Computed values

r2SCAN predicts that MoAs in P-6m2 (-3% uniaxial strain along [0001], other dimensions held) has a calculated band gap Eg of 0.00 eV.